Calculated properties

ωB97M-V//r2SCAN+rVV10 gives the reaction Cl* → Cl(g) (desorption of a radical) at a surface Si atom on otherwise H-covered 3C-SiC(001)-2×1 (co-adsorbed H on an adjacent Si, slab supercell with 1.52 nm² surface area per side) (remark: not checked against measurements) a desorption energy (E_des) of 4.72 eV.

rev-vdW-DF2//r2SCAN+rVV10 predicts that the reaction SiH3* → SiH3(g) (desorption of a radical) at a surface Si atom on otherwise H-covered 3C-SiC(001)-2×1 (a neighbouring Si bears H, 1.52 nm² cell) (remark: not checked against measurements) has a desorption energy (E_des) of 3.00 eV.